Relaxed structures from a DFT study of interstitial Al at the Si core of the basal 30° Shockley partial in SiC (P63mc)

They can include metastable forms and reference structures, such as a clean host or a free molecule. Learned potentials proposed many of the starting structures, and made any amorphous part.

The defect in the dipole's cell (AlC448Si448, net moment 1 μB), relaxed in r2SCAN:
897
Lattice="19.1785 -20.1684 -0.681 18.2296 20.1684 0.7312 0 0 12.3107" pbc="T T T"
Si 11.866 0.266 0.04
C 19.038 -2.832 0.146
Si 20.802 -2.199 0.116
C 15.388 -0.329 0.076
C 17.275 -17.957 0.201
Si 20.838 -17.331 0.203
C 20.891 -5.352 0.237
Si 19.099 -4.728 0.222
C 24.352 -2.842 0.157
Si 15.483 -2.218 0.184
C 15.554 -15.435 0.287
C 20.889 -15.441 0.255
Si 19.115 -14.808 0.264
C 19.141 -12.913 0.292
C 24.502 -12.926 0.321
Si 15.586 -12.288 0.322
Si 20.926 -12.289 0.295
C 15.592 -10.404 0.322
C 20.932 -10.398 0.305
Si 17.369 -9.772 0.301
Si 22.714 -9.763 0.33
C 17.36 -7.879 0.281
C 22.704 -7.861 0.323
Si 15.581 -7.26 0.294
Si 20.917 -7.243 0.284
C 15.558 -5.375 0.265
Si 13.779 -4.755 0.305
Si 24.456 -4.714 0.279
C 13.736 -2.862 0.269
Si 10.248 -2.317 0.333
C 13.807 -12.903 0.357
C 10.258 -10.39 0.418
C 26.289 -10.405 0.398
Si 12.038 -9.773 0.369
C 12.033 -7.892 0.35
Si 10.254 -7.284 0.411
Si 26.286 -7.22 0.43
C 10.249 -5.413 0.417
C 26.284 -5.317 0.422
Si 28.074 -9.774 0.469
C 28.074 -7.867 0.505
Si 8.48 -4.783 0.493
C 8.487 -2.905 0.534
Al 26.224 -2.381 0.532
C 31.713 -5.371 0.634
Si 29.944 -4.73 0.604
Si 8.668 0.249 0.592
C 3.227 -2.844 0.674
Si 5.003 -2.22 0.654
C 30.094 -2.837 0.759
Si 31.845 -2.202 0.771
C 5.077 -0.326 0.753
Si 3.33 0.314 0.785
C 31.924 -0.302 0.876
Si 35.434 0.321 0.855
C 3.428 2.204 0.88
Si 7.051 2.789 0.942
Si 30.191 0.339 0.962
C 8.848 2.116 0.99
C 30.217 2.241 1.034
Si 33.745 2.845 0.969
C 7.091 4.686 1.002
Si 5.304 5.339 0.971
Si 7.112 7.86 1.05
Si 28.496 2.978 1.131
C 28.495 4.83 1.148
Si 10.697 5.297 1.125
Si 32.02 5.374 1.065
C 10.691 7.21 1.132
Si 26.713 5.422 1.214
C 26.71 7.299 1.214
Si 12.475 7.848 1.213
Si 28.49 7.906 1.159
C 12.472 9.745 1.229
Si 24.928 10.402 1.218
C 24.932 12.282 1.217
Si 25.096 0.299 1.349
C 25.015 2.215 1.253
Si 12.521 2.787 1.349
Si 23.229 2.853 1.329
C 12.496 4.684 1.258
C 17.863 4.727 1.346
C 23.188 4.745 1.294
Si 16.075 5.35 1.321
Si 21.406 5.37 1.322
C 16.053 7.245 1.283
C 21.387 7.263 1.297
Si 17.829 7.876 1.3
Si 23.155 7.898 1.27
C 17.822 9.764 1.293
C 23.152 9.777 1.257
Si 14.257 10.383 1.27
Si 19.6 10.4 1.289
C 14.271 12.281 1.297
C 19.611 12.292 1.301
Si 12.494 12.907 1.271
Si 17.837 12.914 1.315
Si 23.163 12.91 1.267
C 23.179 14.793 1.301
Si 21.417 15.432 1.342
C 14.336 2.191 1.412
C 19.699 2.218 1.4
Si 17.911 2.839 1.409
C 17.866 14.803 1.352
Si 16.097 15.436 1.36
C 16.154 17.332 1.427
Si 17.938 17.964 1.434
C 23.35 -0.311 1.466
Si 19.796 0.323 1.506
C 18.014 19.86 1.508
C 18.049 -0.32 1.555
Si 14.444 0.3 1.589
C 19.935 -17.958 1.729
Si 18.171 -17.328 1.749
C 16.384 -2.845 1.722
C 21.705 -2.825 1.687
Si 18.138 -2.209 1.672
Si 23.479 -2.204 1.656
C 12.657 -0.351 1.687
C 18.217 -15.439 1.798
Si 16.448 -14.805 1.826
Si 21.794 -14.815 1.803
C 21.819 -12.916 1.833
Si 18.252 -12.29 1.835
C 18.259 -10.402 1.839
Si 20.038 -9.768 1.84
C 14.693 -7.881 1.842
C 20.028 -7.872 1.824
Si 18.245 -7.253 1.813
C 18.22 -5.365 1.773
C 23.575 -5.347 1.827
Si 16.436 -4.739 1.785
Si 21.775 -4.721 1.773
Si 12.823 -2.233 1.8
C 16.472 -12.913 1.853
Si 12.927 -12.273 1.906
Si 23.606 -12.295 1.857
C 12.929 -10.397 1.9
C 23.609 -10.399 1.876
Si 14.703 -9.771 1.863
Si 25.394 -9.766 1.93
C 25.385 -7.861 1.949
Si 12.913 -7.265 1.877
Si 23.595 -7.238 1.873
C 12.892 -5.379 1.861
Si 11.113 -4.757 1.938
C 11.064 -2.831 1.946
Si 9.366 -9.772 1.965
C 9.364 -7.897 1.955
Si 7.592 -7.274 2.016
C 7.601 -5.399 2.042
Si 27.234 -4.698 1.993
Si 28.983 -7.246 2.063
C 29.012 -5.352 2.1
Si 5.842 -4.748 2.106
C 27.332 -2.817 2.071
Si 7.667 -2.257 2.117
Si 32.612 -4.731 2.199
C 5.88 -2.855 2.166
Si 2.357 -2.207 2.226
Si 29.111 -2.193 2.245
C 7.828 -0.366 2.196
C 32.698 -2.834 2.298
Si 34.473 -2.204 2.308
C 2.427 -0.312 2.302
Si 0.675 0.32 2.329
Si 6.028 0.289 2.281
Si 27.649 0.538 2.34
C 34.546 -0.306 2.391
Si 32.791 0.33 2.433
C 6.127 2.176 2.449
Si 4.346 2.821 2.436
C 29.287 -0.303 2.483
C 32.856 2.221 2.508
C 4.396 4.714 2.494
Si 9.78 2.728 2.62
Si 31.104 2.864 2.573
C 9.791 4.646 2.629
C 31.13 4.753 2.611
Si 8.001 5.31 2.565
C 8.009 7.221 2.594
C 27.626 2.362 2.685
Si 29.376 5.424 2.68
C 29.379 7.299 2.69
Si 9.794 7.847 2.663
C 9.792 9.75 2.696
C 25.817 9.78 2.747
Si 25.855 2.907 2.776
C 25.829 4.784 2.763
Si 13.393 5.329 2.799
Si 24.056 5.396 2.818
C 13.377 7.228 2.766
C 18.722 7.256 2.844
C 24.045 7.282 2.804
Si 15.155 7.864 2.813
Si 20.494 7.885 2.835
Si 25.819 7.907 2.758
C 15.15 9.755 2.814
C 20.489 9.771 2.824
Si 11.577 10.383 2.76
Si 16.931 10.392 2.832
Si 22.265 10.404 2.801
C 11.586 12.285 2.794
C 22.273 12.292 2.808
Si 15.167 12.91 2.846
Si 20.502 12.916 2.84
C 26.057 -0.279 2.923
C 11.605 2.136 2.892
C 22.354 2.228 2.886
Si 15.233 2.825 2.939
Si 20.572 2.849 2.922
C 15.188 4.714 2.861
C 20.526 4.737 2.872
Si 18.743 5.362 2.876
C 16.944 12.288 2.85
C 15.203 14.801 2.887
C 20.526 14.802 2.876
Si 18.76 15.436 2.901
Si 22.443 0.332 2.993
C 17.03 2.208 2.956
C 18.808 17.33 2.963
C 15.393 -0.333 3.117
C 20.692 -0.308 3.058
Si 17.137 0.312 3.068
C 19.033 -2.833 3.226
C 24.458 -2.797 3.245
Si 15.48 -2.222 3.246
Si 20.795 -2.198 3.194
C 17.277 -17.955 3.282
Si 20.84 -17.332 3.28
C 20.89 -15.442 3.332
Si 19.115 -14.809 3.342
C 15.558 -5.376 3.338
C 20.887 -5.356 3.316
Si 19.096 -4.729 3.3
C 13.734 -2.867 3.325
Si 11.787 0.256 3.289
C 15.556 -15.433 3.366
C 13.808 -12.902 3.436
C 19.141 -12.914 3.37
C 24.5 -12.924 3.398
Si 15.587 -12.287 3.399
Si 20.926 -12.29 3.372
C 15.592 -10.403 3.396
C 20.93 -10.4 3.383
Si 12.038 -9.773 3.445
Si 17.369 -9.772 3.377
Si 22.713 -9.767 3.409
C 12.034 -7.891 3.428
C 17.359 -7.88 3.356
C 22.701 -7.867 3.404
Si 15.581 -7.261 3.37
Si 20.914 -7.247 3.363
Si 13.779 -4.757 3.377
Si 24.483 -4.703 3.36
Si 26.269 -2.144 3.363
C 10.258 -10.386 3.496
C 26.289 -10.408 3.478
Si 28.074 -9.774 3.546
Si 10.254 -7.285 3.479
Si 26.285 -7.228 3.502
C 10.248 -5.415 3.487
C 26.284 -5.329 3.488
C 28.072 -7.865 3.582
Si 8.478 -4.789 3.582
C 8.474 -2.916 3.645
Si 10.227 -2.315 3.594
C 31.693 -5.357 3.71
Si 29.918 -4.709 3.676
C 3.228 -2.843 3.746
Si 5.005 -2.22 3.724
C 29.987 -2.812 3.783
Si 31.784 -2.192 3.829
C 5.087 -0.325 3.796
Si 3.334 0.314 3.842
Si 8.593 0.264 3.841
Si 35.438 0.322 3.938
C 31.876 -0.293 3.958
Si 30.116 0.35 4.026
C 3.431 2.203 3.955
Si 7.037 2.804 4.027
Si 5.301 5.344 4.049
C 8.813 2.14 4.087
C 30.209 2.241 4.111
Si 33.747 2.847 4.05
C 7.083 4.696 4.081
Si 32.022 5.377 4.144
Si 7.112 7.859 4.128
C 10.216 -0.506 4.157
Si 28.479 2.934 4.209
C 28.489 4.808 4.224
Si 10.699 5.297 4.2
C 10.692 7.211 4.209
Si 28.489 7.911 4.236
C 24.992 2.266 4.333
C 12.502 4.688 4.329
Si 26.715 5.423 4.285
C 26.711 7.301 4.287
Si 12.475 7.85 4.291
Si 23.154 7.901 4.345
C 12.47 9.749 4.308
C 23.152 9.779 4.333
Si 14.254 10.387 4.348
Si 24.928 10.403 4.294
C 24.933 12.284 4.294
Si 12.484 12.917 4.348
Si 23.163 12.911 4.342
Si 25.098 0.374 4.42
Si 12.534 2.797 4.421
Si 23.215 2.871 4.403
C 17.86 4.727 4.423
C 23.179 4.758 4.37
Si 16.072 5.349 4.399
Si 21.401 5.377 4.399
C 16.052 7.245 4.362
C 21.384 7.268 4.375
Si 17.827 7.877 4.377
C 17.822 9.765 4.371
Si 19.6 10.4 4.366
C 14.264 12.287 4.375
C 19.611 12.292 4.379
Si 17.837 12.914 4.394
C 17.867 14.803 4.432
C 23.18 14.794 4.374
Si 16.099 15.436 4.441
Si 21.417 15.433 4.418
C 23.347 -0.286 4.534
C 14.353 2.192 4.484
C 19.692 2.219 4.474
Si 17.906 2.838 4.484
C 16.162 17.331 4.515
Si 17.942 17.964 4.518
C 18.023 -0.318 4.629
Si 19.775 0.324 4.576
C 18.017 19.86 4.591
C 21.717 -2.819 4.748
Si 18.12 -2.208 4.744
Si 23.49 -2.174 4.725
C 12.843 -0.366 4.743
Si 14.53 0.298 4.651
C 19.939 -17.959 4.808
Si 18.173 -17.328 4.827
C 18.213 -5.366 4.849
Si 21.776 -4.718 4.844
C 16.365 -2.843 4.798
C 18.218 -15.439 4.877
Si 16.449 -14.804 4.905
Si 21.791 -14.81 4.882
C 16.471 -12.911 4.931
C 21.817 -12.914 4.911
Si 18.252 -12.29 4.913
Si 23.606 -12.295 4.936
C 18.258 -10.402 4.917
Si 14.708 -9.776 4.94
Si 20.037 -9.769 4.918
C 14.705 -7.893 4.919
C 20.024 -7.874 4.901
Si 18.242 -7.254 4.89
Si 23.595 -7.234 4.946
C 12.926 -5.418 4.938
C 23.576 -5.338 4.896
Si 16.428 -4.738 4.862
Si 12.868 -2.26 4.874
Si 12.926 -12.272 4.983
C 12.929 -10.395 4.978
C 23.609 -10.399 4.955
Si 9.367 -9.768 5.044
Si 25.393 -9.764 5.009
C 9.367 -7.888 5.034
C 25.385 -7.856 5.025
Si 12.93 -7.285 4.955
Si 11.153 -4.837 5.013
Si 27.19 -4.664 5.028
C 11.164 -3.008 5.016
C 27.206 -2.732 4.96
Si 7.591 -7.276 5.096
Si 28.969 -7.227 5.14
C 7.593 -5.404 5.123
C 28.979 -5.322 5.172
Si 5.833 -4.754 5.184
C 5.847 -2.868 5.246
Si 7.604 -2.249 5.199
Si 32.596 -4.724 5.272
Si 2.366 -2.207 5.305
Si 29.035 -2.152 5.285
C 7.616 -0.356 5.297
C 32.657 -2.829 5.357
Si 34.451 -2.202 5.377
C 2.447 -0.312 5.379
Si 0.685 0.319 5.407
Si 5.931 0.305 5.373
C 29.17 -0.261 5.531
C 34.536 -0.305 5.462
Si 32.78 0.33 5.497
C 6.103 2.19 5.53
Si 4.336 2.833 5.517
C 32.852 2.221 5.584
Si 31.098 2.864 5.643
C 4.389 4.722 5.572
Si 8.003 5.311 5.643
C 27.584 2.389 5.749
Si 9.799 2.742 5.688
C 9.797 4.654 5.706
C 31.128 4.753 5.686
Si 29.373 5.425 5.747
C 8.009 7.222 5.673
Si 9.794 7.849 5.741
Si 25.829 2.96 5.837
C 25.822 4.821 5.837
C 13.375 7.228 5.845
C 29.378 7.3 5.764
Si 25.818 7.91 5.834
C 9.79 9.753 5.774
C 25.818 9.783 5.824
Si 11.573 10.391 5.838
C 10.243 -0.515 5.896
C 15.187 4.713 5.942
C 20.52 4.743 5.949
Si 13.391 5.326 5.88
Si 24.047 5.414 5.893
C 18.72 7.258 5.921
C 24.041 7.294 5.881
Si 15.154 7.865 5.89
Si 20.492 7.89 5.912
C 15.147 9.758 5.892
C 20.489 9.774 5.902
Si 16.929 10.394 5.909
Si 22.265 10.406 5.879
C 11.575 12.299 5.871
C 16.939 12.29 5.928
C 22.274 12.294 5.885
Si 15.161 12.914 5.923
Si 20.502 12.917 5.918
C 25.93 -0.256 5.968
Si 22.408 0.346 6.048
C 11.636 2.155 5.952
C 17.029 2.208 6.039
C 22.337 2.242 5.958
Si 15.23 2.824 6.02
Si 20.561 2.856 5.996
Si 18.739 5.365 5.953
C 15.192 14.806 5.963
C 20.528 14.803 5.954
Si 18.762 15.437 5.979
C 18.815 17.331 6.042
C 20.669 -0.308 6.12
Si 27.585 0.567 6.101
Si 20.772 -2.198 6.249
C 15.387 -0.329 6.23
Si 11.866 0.266 6.196
Si 17.134 0.314 6.166
C 19.019 -2.835 6.289
C 24.406 -2.79 6.313
Si 15.481 -2.218 6.338
Si 26.188 -2.115 6.337
C 17.274 -17.956 6.358
Si 20.839 -17.331 6.36
C 15.554 -15.434 6.443
C 20.889 -15.441 6.411
Si 19.115 -14.808 6.42
C 19.141 -12.913 6.448
C 17.359 -7.879 6.436
Si 15.58 -7.26 6.449
Si 20.913 -7.246 6.437
C 15.557 -5.375 6.42
C 20.885 -5.356 6.387
Si 19.093 -4.73 6.373
Si 24.464 -4.696 6.435
C 13.734 -2.862 6.424
C 13.806 -12.903 6.513
C 24.503 -12.926 6.477
Si 15.585 -12.288 6.478
Si 20.926 -12.289 6.451
C 15.592 -10.403 6.477
C 20.931 -10.399 6.461
Si 12.038 -9.772 6.525
Si 17.368 -9.772 6.456
Si 22.713 -9.764 6.485
C 12.034 -7.891 6.506
C 22.701 -7.865 6.478
Si 13.778 -4.755 6.461
Si 10.249 -2.317 6.489
C 10.259 -10.387 6.573
C 26.289 -10.402 6.556
Si 28.072 -9.766 6.624
Si 10.254 -7.284 6.567
Si 26.282 -7.208 6.574
C 10.25 -5.412 6.572
C 26.273 -5.296 6.553
Si 8.481 -4.783 6.648
C 28.067 -7.852 6.659
Si 29.896 -4.692 6.745
C 8.487 -2.905 6.69
Si 8.668 0.249 6.748
C 31.678 -5.348 6.785
C 3.229 -2.844 6.831
C 29.932 -2.794 6.836
Si 5.004 -2.22 6.81
Si 31.757 -2.192 6.893
C 5.078 -0.326 6.909
Si 3.331 0.314 6.941
C 31.878 -0.295 7.019
Si 35.43 0.322 7.01
C 3.429 2.204 7.036
Si 30.134 0.345 7.085
C 8.848 2.116 7.146
Si 7.052 2.789 7.098
Si 33.743 2.846 7.125
Si 5.304 5.34 7.126
C 30.197 2.245 7.181
C 7.091 4.686 7.157
Si 32.019 5.375 7.221
Si 7.113 7.862 7.207
Si 28.474 2.978 7.274
C 28.489 4.834 7.298
Si 10.697 5.298 7.282
C 10.691 7.212 7.288
Si 28.489 7.91 7.313
Si 24.97 0.464 7.426
C 24.957 2.334 7.381
C 12.496 4.684 7.413
C 23.165 4.78 7.447
Si 26.709 5.433 7.364
C 16.052 7.247 7.438
C 26.709 7.307 7.367
Si 12.474 7.854 7.368
Si 23.151 7.904 7.424
C 12.467 9.754 7.384
C 17.822 9.766 7.448
C 23.151 9.781 7.412
Si 14.252 10.39 7.426
Si 19.6 10.402 7.444
Si 24.928 10.403 7.373
C 24.932 12.283 7.373
Si 12.476 12.925 7.426
Si 23.163 12.911 7.422
Si 12.521 2.787 7.505
Si 23.191 2.904 7.473
C 17.861 4.729 7.501
Si 16.074 5.351 7.477
Si 21.391 5.388 7.477
C 21.379 7.276 7.452
Si 17.827 7.878 7.455
C 14.258 12.292 7.452
C 19.61 12.294 7.456
Si 17.835 12.916 7.47
C 17.864 14.805 7.507
C 23.18 14.793 7.457
Si 16.094 15.438 7.515
Si 21.418 15.432 7.498
C 23.277 -0.276 7.598
C 14.337 2.191 7.568
C 19.697 2.221 7.555
Si 17.909 2.84 7.564
C 16.152 17.333 7.582
Si 17.937 17.965 7.59
C 18.044 -0.32 7.71
Si 14.446 0.3 7.745
Si 19.787 0.325 7.658
C 18.012 19.86 7.664
C 21.655 -2.822 7.803
Si 18.133 -2.209 7.824
Si 23.392 -2.171 7.762
C 12.659 -0.351 7.843
C 19.935 -17.958 7.885
Si 18.171 -17.328 7.904
C 18.218 -5.364 7.927
Si 16.434 -4.739 7.94
Si 21.764 -4.718 7.918
C 16.38 -2.846 7.877
C 18.217 -15.438 7.954
Si 16.448 -14.805 7.981
Si 21.794 -14.813 7.959
C 16.471 -12.912 8.009
C 21.82 -12.914 7.988
Si 18.252 -12.289 7.991
Si 23.608 -12.291 8.012
C 18.259 -10.401 7.995
C 23.611 -10.394 8.032
Si 14.703 -9.771 8.018
Si 20.038 -9.768 7.995
C 14.694 -7.88 7.998
C 20.027 -7.871 7.979
Si 12.913 -7.265 8.033
Si 18.244 -7.252 7.968
Si 23.592 -7.231 8.021
C 12.892 -5.379 8.017
C 23.569 -5.339 7.969
C 27.165 -2.699 7.953
Si 12.824 -2.233 7.957
Si 12.925 -12.273 8.062
C 12.928 -10.397 8.056
Si 9.366 -9.772 8.121
Si 25.395 -9.754 8.086
C 9.364 -7.897 8.111
C 25.388 -7.838 8.103
Si 11.113 -4.757 8.094
Si 27.173 -4.628 8.105
C 11.064 -2.831 8.102
Si 7.592 -7.274 8.172
Si 28.963 -7.214 8.218
C 7.601 -5.399 8.198
C 28.969 -5.301 8.249
Si 5.843 -4.748 8.261
Si 32.595 -4.724 8.345
C 5.88 -2.855 8.322
Si 7.667 -2.257 8.273
C 32.655 -2.827 8.417
Si 2.357 -2.207 8.381
Si 34.449 -2.201 8.445
Si 29.024 -2.146 8.385
C 7.828 -0.366 8.351
Si 6.028 0.289 8.436
Si 27.591 0.566 8.446
C 2.426 -0.312 8.457
C 34.53 -0.305 8.538
Si 0.675 0.32 8.483
C 29.239 -0.277 8.635
Si 32.77 0.329 8.576
C 6.128 2.176 8.605
Si 4.347 2.822 8.592
C 4.396 4.715 8.649
C 32.847 2.22 8.659
Si 31.092 2.859 8.721
Si 8.001 5.311 8.721
C 8.009 7.223 8.75
C 27.599 2.38 8.83
Si 9.78 2.729 8.776
C 9.791 4.647 8.784
C 31.125 4.75 8.764
Si 29.371 5.423 8.831
C 29.377 7.299 8.844
Si 9.794 7.851 8.818
C 25.874 -0.075 8.912
Si 25.832 2.944 8.916
C 25.821 4.811 8.917
C 13.377 7.23 8.92
Si 25.818 7.909 8.915
C 9.789 9.757 8.85
C 25.817 9.781 8.903
Si 11.571 10.395 8.915
C 11.571 12.305 8.95
C 11.605 2.136 9.048
C 22.347 2.247 9.043
C 15.189 4.714 9.017
C 20.52 4.744 9.029
Si 13.394 5.329 8.954
Si 18.739 5.365 9.032
Si 24.047 5.412 8.971
C 18.719 7.258 8.999
C 24.041 7.293 8.959
Si 15.155 7.866 8.967
Si 20.491 7.891 8.992
C 15.148 9.758 8.968
C 20.488 9.775 8.98
Si 16.929 10.395 8.986
Si 22.264 10.406 8.958
C 16.94 12.291 9.004
C 22.273 12.293 8.963
Si 15.161 12.915 8.999
Si 20.501 12.916 8.996
C 15.191 14.806 9.037
C 20.525 14.802 9.031
Si 25.887 -1.953 9.06
Si 22.418 0.349 9.146
C 17.032 2.208 9.114
Si 15.235 2.825 9.095
Si 20.565 2.856 9.079
Si 18.759 15.436 9.055
C 18.808 17.33 9.116
C 20.679 -0.305 9.217
Si 17.14 0.312 9.227
C 24.271 -2.795 9.313
Si 20.786 -2.196 9.345
C 15.396 -0.333 9.275
C 17.274 -17.956 9.433
Si 20.84 -17.331 9.435
C 19.028 -2.832 9.379
Si 15.483 -2.221 9.404
Si 11.788 0.256 9.445
C 15.554 -15.434 9.519
C 20.89 -15.441 9.488
Si 19.115 -14.808 9.497
C 19.142 -12.913 9.525
Si 20.926 -12.289 9.528
C 20.931 -10.398 9.538
Si 17.369 -9.772 9.533
C 17.36 -7.879 9.513
Si 15.581 -7.261 9.527
Si 20.914 -7.243 9.517
C 15.559 -5.375 9.495
C 20.886 -5.351 9.469
Si 13.78 -4.757 9.533
Si 19.095 -4.727 9.455
Si 24.46 -4.684 9.504
C 13.737 -2.866 9.481
C 13.807 -12.904 9.59
C 24.501 -12.922 9.554
Si 15.586 -12.288 9.554
C 15.592 -10.404 9.552
C 26.289 -10.401 9.632
Si 12.038 -9.773 9.601
Si 22.713 -9.763 9.562
C 12.034 -7.892 9.583
C 22.701 -7.864 9.555
Si 10.254 -7.285 9.635
C 10.248 -5.415 9.643
C 26.284 -5.253 9.648
C 10.258 -10.388 9.651
Si 28.072 -9.764 9.7
C 28.069 -7.85 9.737
Si 26.286 -7.189 9.657
Si 8.478 -4.789 9.737
Si 10.228 -2.315 9.75
Si 29.912 -4.71 9.827
C 8.475 -2.916 9.801
C 31.692 -5.357 9.861
C 3.228 -2.843 9.901
C 29.982 -2.811 9.915
Si 5.005 -2.22 9.879
Si 31.783 -2.193 9.964
C 5.087 -0.325 9.952
Si 3.334 0.314 9.997
Si 8.593 0.264 9.997
C 31.871 -0.295 10.108
Si 35.432 0.321 10.086
C 3.431 2.204 10.11
Si 30.109 0.343 10.181
C 8.812 2.14 10.242
Si 7.037 2.805 10.183
Si 33.743 2.846 10.2
C 7.083 4.697 10.236
Si 5.301 5.345 10.204
C 10.216 -0.506 10.312
C 30.203 2.236 10.263
Si 32.019 5.374 10.297
Si 7.112 7.863 10.283
Si 28.477 2.935 10.351
C 28.486 4.808 10.377
Si 10.699 5.298 10.355
Si 26.712 5.42 10.444
C 10.692 7.212 10.363
C 26.71 7.299 10.447
Si 12.475 7.851 10.443
Si 28.488 7.909 10.392
C 24.933 12.284 10.449
Si 25.047 0.45 10.526
C 24.983 2.313 10.49
C 12.502 4.689 10.484
C 23.174 4.77 10.527
C 16.052 7.245 10.516
C 21.382 7.272 10.53
Si 17.827 7.877 10.533
Si 23.153 7.902 10.503
C 12.47 9.75 10.458
C 17.822 9.765 10.526
C 23.152 9.78 10.49
Si 14.254 10.387 10.502
Si 19.6 10.401 10.523
Si 24.929 10.403 10.45
C 14.264 12.287 10.528
C 19.61 12.293 10.534
Si 12.484 12.918 10.504
Si 17.836 12.915 10.548
Si 23.163 12.911 10.498
C 23.18 14.794 10.53
C 14.354 2.192 10.64
C 19.697 2.219 10.636
Si 12.534 2.797 10.576
Si 17.909 2.838 10.643
Si 23.206 2.891 10.562
C 17.861 4.727 10.58
Si 16.073 5.349 10.555
Si 21.397 5.383 10.555
C 17.864 14.804 10.584
Si 16.095 15.437 10.591
Si 21.417 15.433 10.573
C 23.346 -0.278 10.695
Si 19.784 0.324 10.743
C 16.15 17.332 10.655
Si 17.936 17.964 10.665
C 18.012 19.86 10.742
Si 26.994 -1.429 10.795
C 18.031 -0.318 10.793
Si 14.531 0.299 10.807
C 21.706 -2.812 10.903
Si 18.13 -2.207 10.907
Si 23.481 -2.177 10.894
C 12.843 -0.366 10.899
C 19.938 -17.959 10.961
Si 18.172 -17.329 10.98
C 18.218 -15.439 11.031
Si 21.791 -14.81 11.037
Si 18.243 -7.252 11.046
C 18.216 -5.363 11.007
C 23.572 -5.339 11.041
Si 16.431 -4.737 11.019
Si 21.775 -4.711 11
C 16.373 -2.841 10.957
Si 12.869 -2.26 11.03
Si 16.448 -14.805 11.058
C 16.471 -12.912 11.086
C 21.818 -12.912 11.066
Si 12.925 -12.274 11.138
Si 18.252 -12.289 11.068
Si 23.607 -12.292 11.091
C 12.929 -10.396 11.133
C 18.259 -10.401 11.072
C 23.611 -10.394 11.11
Si 14.708 -9.777 11.096
Si 20.038 -9.767 11.073
C 14.705 -7.893 11.075
C 20.027 -7.871 11.057
Si 12.93 -7.285 11.111
Si 23.595 -7.232 11.096
C 12.926 -5.418 11.094
Si 9.367 -9.769 11.199
Si 25.396 -9.756 11.161
C 9.367 -7.889 11.189
C 25.389 -7.842 11.178
Si 11.153 -4.837 11.168
Si 27.26 -4.696 11.236
C 11.165 -3.008 11.171
Si 7.591 -7.276 11.251
Si 28.991 -7.249 11.298
C 7.593 -5.404 11.278
C 29.029 -5.372 11.334
Si 5.832 -4.754 11.339
Si 32.605 -4.73 11.424
C 5.847 -2.868 11.402
Si 7.604 -2.249 11.354
C 27.558 -2.931 11.53
C 32.67 -2.831 11.5
Si 2.363 -2.208 11.458
Si 34.459 -2.204 11.523
C 7.616 -0.356 11.452
C 2.445 -0.312 11.533
Si 5.931 0.305 11.528
Si 29.238 -2.236 11.56
C 34.542 -0.307 11.613
Si 0.683 0.319 11.56
Si 32.789 0.328 11.647
C 29.237 -0.287 11.736
C 6.103 2.19 11.685
C 32.853 2.219 11.736
Si 4.336 2.833 11.672
C 4.389 4.722 11.727
Si 9.799 2.742 11.843
Si 31.099 2.861 11.796
C 31.127 4.75 11.841
Si 8.003 5.312 11.797
C 8.009 7.223 11.826
C 27.614 2.389 11.908
C 9.796 4.654 11.861
Si 29.373 5.422 11.901
C 29.378 7.297 11.919
Si 9.795 7.849 11.894
C 9.792 9.754 11.926
C 26.031 -0.279 12.013
Si 25.847 2.931 12.01
C 25.826 4.799 12.004
Si 13.391 5.325 12.035
C 13.375 7.227 11.998
C 24.044 7.286 12.037
Si 15.155 7.863 12.045
Si 25.819 7.907 11.992
C 15.149 9.755 12.045
C 25.818 9.781 11.981
Si 11.58 10.382 11.993
Si 22.265 10.405 12.036
C 11.591 12.28 12.028
C 22.274 12.293 12.041
C 10.243 -0.515 12.051
C 11.636 2.155 12.107
C 22.355 2.233 12.123
C 15.187 4.713 12.097
C 20.526 4.739 12.106
Si 18.743 5.363 12.11
Si 24.052 5.403 12.052
C 18.722 7.256 12.077
Si 20.494 7.887 12.07
C 20.489 9.772 12.059
Si 16.93 10.393 12.064
C 16.942 12.288 12.082
Si 15.165 12.911 12.077
Si 20.502 12.916 12.073
C 15.198 14.802 12.116
C 20.527 14.803 12.108
Si 18.76 15.437 12.132
Si 22.445 0.338 12.225
C 17.03 2.208 12.196
Si 15.231 2.824 12.176
Si 20.572 2.851 12.158
C 18.81 17.331 12.193
C 20.697 -0.308 12.293
Si 17.137 0.313 12.325
Si 27.656 0.595 12.296
